First-principles data

crystal  space group  theory  bulk modulus K [GPa]
Pb2NbO2(SeO3)2Cl  No. 4  r²SCAN  37
Y6AgAl5  No. 65  r²SCAN  67
NbNi2P2  P-3m1  r²SCAN  194
NbCrGaC  P-3m1  r²SCAN  157
Li2Mg[B6O7(OH)6]2·2H2O  No. 2  r2SCAN+rVV10  33
Sc8RuIr2  No. 12  r²SCAN  94
CsCuRhF6  No. 74  r²SCAN  57
Ba3Ti4O9  No. 5  r2SCAN+U  132